Within r²SCAN+rVV10, one C atom on free-standing pristine monolayer 1H-WS2 (at the transition state for passing through) (remark: the top is a crossing of two spin states, not a saddle) is found to have a deformation energy of the sheet of 0.23 eV, a net spin moment of 0.00 μB, a size of the largest atomic moment that opposes the main one (in its PAW sphere) of 0.15 μB and a size of the largest atomic moment (in its PAW sphere) of 0.16 μB. one carbon atom on suspended defect-free monolayer 1H-MoS2 (permeation TS) was studied in r²SCAN+rVV10 (remark: bonds of the sheet break open), where its deformation energy of the sheet equals 3.34 eV and its net spin moment equals 2 μB. Within rev-vdW-DF2, single Sr atom on free-standing monolayer 1H-TaS2 with one S of the top layer substituted by O (at the top of the penetration barrier) is found to have a deformation energy of the sheet of 4.02 eV.